First-principles data

compound & space group & system & theory & calculated width of the largest electronic gap close to E$_{F}$ [eV] & calculated energy gap between occupied and unoccupied states [eV] \\
\hline
In$_{2}$Sc$_{2}$Y$_{3}$N$_{7}$ & R3m & neutral Y on the Sc site (site 2 of 2), supercell size: 42 atoms & PBEsol & 0.835 & 0.835 \\